{"formula": "rutile-phase TiO2 with 3 scandium substituted for titanium and 1 interstitial scandium for every 12 formula units", "case": "configuration: lowest energy found, geometry: stress-free, space group: P1, axes: ideal rutile with a ≤ b, single domain, 0 K, fixed strain", "xc": "DFT-LDA", "remark": "the same calculation in r2SCAN+rVV10 missed its lab check; the rutile cell can't hold a distortion that may lower it; undoped rutile TiO2 comes out much too soft", "large-signal ε_r (E ∥ c, ±1 MV/cm)": 62.6, "electric polarisation induced by a 1 MV/cm field in the less polarisable sense of the c axis [μC/cm²]": 4.97, "electrostatic energy density stored under a c-axis field of 1 MV/cm in the stiffer sense [J/cm³]": 2.43, "P_ind (1 MV/cm, c axis, softer polarity) [μC/cm²]": 5.93, "volumetric energy density stored on charging to 1 MV/cm along c with the softer bias polarity [J/cm³]": 3.09}
{"formula": "perovskite modification of BaTiO3", "case": "(001) film at -1% biaxial strain, space group Cm, pseudocubic axes a ≤ b, single domain at 0 K and fixed strain", "xc": "r²SCAN+rVV10 with PBEsol's Born charges and ε∞", "remark": "this method missed its lab check; functionals give different space groups; the cell is polar, so this may be a frozen ferroelectric's response", "ΔD/(ε_0 ΔE) normal to the film between E = ±1 MV/cm": 29.1, "polarisation response to a 1 MV/cm field normal to the film, in the less polarisable sense [μC/cm²]": 2.38, "out-of-plane energy storage density at 1 MV/cm (stiffer polarity) [J/cm³]": 1.17}
{"formula": "coherent, periodic (110) multilayer of perovskite-phase SrTiO3 and LaAlO3", "case": "3 and 1 cation planes in turn, stress-free, space group P21/m, pseudocubic axes a ≤ b, single domain at 0 K and fixed strain", "xc": "DFT-LDA", "remark": "the same calculation in r2SCAN+rVV10 missed its lab check; omits the quantum motion that keeps real SrTiO3 non-polar", "relative permittivity perpendicular to the layers, evaluated between ±1 MV/cm": 76.5, "electric-field-induced polarisation along the stacking direction at 1 MV/cm [μC/cm²]": 6.69, "energy storage density (ESD) for a cross-plane field of 1 MV/cm [J/cm³]": 3.31}
{"formula": "anatase TiO2 with 1 Ti replaced by Hf in a supercell of 8 formula units", "case": "(001) film coherently strained by -2% in plane, P-4, undistorted anatase frame with a ≤ b, monodomain at 0 K and fixed strain", "xc": "DFT-LDA", "remark": "the same calculation in r2SCAN+rVV10 missed its lab check", "ΔD/(ε_0 ΔE) normal to the film between E = ±1 MV/cm": 24.1, "induced OOP polarization at a bias field of 1 MV/cm [μC/cm²]": 2.05, "stored energy density U (E = 1 MV/cm, out of plane) [J/cm³]": 1.02}
{"formula": "perovskite CaTiO3 with 7 Hf for Ti in 8 formula units", "case": "one quasi-random cell, stress-free, space group P-1, pseudocubic axes a ≤ b ≤ c, single domain at 0 K and fixed strain", "xc": "r²SCAN+rVV10 with PBEsol's Born charges and ε∞", "remark": "not checked against measurements; r2SCAN+rVV10 overestimates undoped CaTiO3's permittivity", "ε_r along a between E = −1 and +1 MV/cm": 46.3, "field-induced polarization along a at 1 MV/cm [μC/cm²]": 4.01, "ESD at 1 MV/cm along a [J/cm³]": 1.98}
{"formula": "TiO2 (anatase)", "case": "(100) film at -2% biaxial strain, space group Imma, the ideal anatase cell's axes, single domain at 0 K and fixed strain", "xc": "r²SCAN+rVV10 with PBEsol's Born charges and ε∞", "remark": "this method missed its lab check", "ΔD/(ε_0 ΔE) normal to the film between E = ±1 MV/cm": 74.0, "induced OOP polarization at a bias field of 1 MV/cm [μC/cm²]": 6.46, "stored energy density U (E = 1 MV/cm, out of plane) [J/cm³]": 3.19}
{"formula": "(In, Sb) co-doped anatase TiO2 (1 In_Ti + 1 Sb_Ti in 8 f.u.)", "case": "stress-free P1 cell, most stable atomic arrangement found, axes from the ideal anatase lattice (a ≤ b), evaluated for a single domain at 0 K with strain clamped", "xc": "DFT-LDA", "remark": "the same calculation in r2SCAN+rVV10 missed its lab check; the cell is polar, so this may be a frozen ferroelectric's response", "effective k value along b over ±1 MV/cm": 48.3, "induced polarisation along the b axis at 1 MV/cm, in the stiffer sense [μC/cm²]": 4.07, "stored energy density ∫E dP from 0 to 1 MV/cm along b, on the stiffer side of the P–E curve [J/cm³]": 1.95, "ΔP_b from 0 to 1 MV/cm (E ∥ b, softer sense) [μC/cm²]": 4.31, "energy storage density at 1 MV/cm along b, in the softer direction [J/cm³]": 2.11}
{"formula": "coherent rutile TiO2/SnO2 multilayer with periodic (100) stacking", "case": "3 and 1 cation planes in turn, stress-free, space group P2, the ideal rutile cell's axes, single domain at 0 K and fixed strain", "xc": "DFT (PBEsol)", "remark": "the same calculation in r2SCAN+rVV10 missed its lab check; functionals disagree on whether it's polar; the cell is polar, so this may be a frozen ferroelectric's response; undoped rutile TiO2 comes out much too soft", "relative permittivity perpendicular to the layers, evaluated between ±1 MV/cm": 40.1, "electric-field-induced polarisation along the stacking direction at 1 MV/cm [μC/cm²]": 3.47, "energy storage density (ESD) for a cross-plane field of 1 MV/cm [J/cm³]": 1.73}
{"formula": "rutile TiO2", "case": "(001) film strained 50% of the way to the lattice of IrO2, space group P42/mnm, the ideal rutile cell's axes a ≤ b, single domain at 0 K and fixed strain", "xc": "DFT-LDA", "remark": "the same calculation in r2SCAN+rVV10 missed its lab check; undoped rutile TiO2 comes out much too soft", "ΔD/(ε_0 ΔE) normal to the film between E = ±1 MV/cm": 223, "induced OOP polarization at a bias field of 1 MV/cm [μC/cm²]": 19.65, "stored energy density U (E = 1 MV/cm, out of plane) [J/cm³]": 9.31}
{"formula": "TiO2:Al,H (rutile, 1 Al_Ti + 1 H_i in 8 f.u.)", "case": "most stable structure found, P1 symmetry, monodomain (110) film epitaxially constrained to IrO2, axes referred to ideal rutile with a ≤ b, evaluated at fixed strain and 0 K", "xc": "DFT (PBEsol)", "remark": "the same calculation in r2SCAN+rVV10 missed its lab check; the cell is polar, so this may be a frozen ferroelectric's response; undoped rutile TiO2 comes out much too soft", "ΔD/(ε_0 ΔE) normal to the film between E = ±1 MV/cm": 80.8, "polarisation response to a 1 MV/cm field normal to the film, in the less polarisable sense [μC/cm²]": 6.55, "out-of-plane energy storage density at 1 MV/cm (stiffer polarity) [J/cm³]": 3.22}
{"formula": "perovskite CaTiO3 with 1 Ga and 1 Nb both substituting for Ti per 8 formula units", "case": "lowest-energy config. found, stress = 0, SG P1, pseudocubic a ≤ b ≤ c, single domain, 0 K, const. strain", "xc": "DFT (PBEsol)", "remark": "the same calculation in r2SCAN+rVV10 missed its lab check; functionals disagree on how polar it is; seems to include a switch that may be irreversible; the cell is polar, so this may be a frozen ferroelectric's response; r2SCAN+rVV10 overestimates undoped CaTiO3's permittivity", "effective k value along b over ±1 MV/cm": 160, "induced polarisation along the b axis at 1 MV/cm, in the stiffer sense [μC/cm²]": 10.68, "stored energy density ∫E dP from 0 to 1 MV/cm along b, on the stiffer side of the P–E curve [J/cm³]": 4.10, "ΔP_b from 0 to 1 MV/cm (E ∥ b, softer sense) [μC/cm²]": 17.56, "energy storage density at 1 MV/cm along b, in the softer direction [J/cm³]": 4.94}
{"formula": "Hf-substituted perovskite BaTiO3 (5 Hf on Ti sites per 8 formula units)", "case": "one quasi-random cell, stress-free, space group Pm, pseudocubic axes a ≤ b ≤ c, single domain at 0 K and fixed strain", "xc": "DFT-LDA", "remark": "not checked against measurements; the cell is polar, so this may be a frozen ferroelectric's response", "ε_r along a between E = −1 and +1 MV/cm": 65.7, "field-induced polarization along a at 1 MV/cm [μC/cm²]": 5.73, "ESD at 1 MV/cm along a [J/cm³]": 2.84}
{"formula": "anatase TiO2 supercell of 8 formula units with 1 Ti replaced by Y and 1 H added interstitially", "case": "stress-free P1 cell, most stable atomic arrangement found, axes from the ideal anatase lattice (a ≤ b), evaluated for a single domain at 0 K with strain clamped", "xc": "r²SCAN+rVV10 with PBEsol's Born charges and ε∞", "remark": "this method missed its lab check; the cell is polar, so this may be a frozen ferroelectric's response", "effective k value along b over ±1 MV/cm": 72.0, "induced polarisation along the b axis at 1 MV/cm, in the stiffer sense [μC/cm²]": 5.58, "stored energy density ∫E dP from 0 to 1 MV/cm along b, on the stiffer side of the P–E curve [J/cm³]": 2.41, "ΔP_b from 0 to 1 MV/cm (E ∥ b, softer sense) [μC/cm²]": 6.99, "energy storage density at 1 MV/cm along b, in the softer direction [J/cm³]": 2.85}
{"formula": "perovskite modification of BaTiO3", "case": "(001) film clamped to the lattice of SrMoO3, space group Cm, pseudocubic axes a ≤ b, single domain at 0 K and fixed strain", "xc": "DFT (PBEsol)", "remark": "the same calculation in r2SCAN+rVV10 missed its lab check; the cell is polar, so this may be a frozen ferroelectric's response", "ΔD/(ε_0 ΔE) normal to the film between E = ±1 MV/cm": 32.5, "polarisation response to a 1 MV/cm field normal to the film, in the less polarisable sense [μC/cm²]": 2.64, "out-of-plane energy storage density at 1 MV/cm (stiffer polarity) [J/cm³]": 1.30}
{"formula": "coherent rutile TiO2/HfO2 multilayer with periodic (001) stacking", "case": "7 and 1 cation planes in turn, stress-free, space group Pmna, the ideal rutile cell's axes a ≤ b, single domain at 0 K and fixed strain", "xc": "DFT-LDA", "remark": "the same calculation in r2SCAN+rVV10 missed its lab check; undoped rutile TiO2 comes out much too soft", "relative permittivity perpendicular to the layers, evaluated between ±1 MV/cm": 206, "electric-field-induced polarisation along the stacking direction at 1 MV/cm [μC/cm²]": 18.13, "energy storage density (ESD) for a cross-plane field of 1 MV/cm [J/cm³]": 8.58}
{"formula": "rutile-type TiO2 with 1 Si substituted for Ti per 16 formula units", "case": "stress-free, space group Fmmm, the ideal rutile cell's axes a ≤ b, single domain at 0 K and fixed strain", "xc": "DFT-LDA", "remark": "the same calculation in r2SCAN+rVV10 missed its lab check; functionals disagree on whether it's polar; undoped rutile TiO2 comes out much too soft", "large-signal ε_r (E ∥ c, ±1 MV/cm)": 195, "c-axis induced polarization at E = 1 MV/cm [μC/cm²]": 17.16, "stored energy density at 1 MV/cm along the c axis [J/cm³]": 7.49}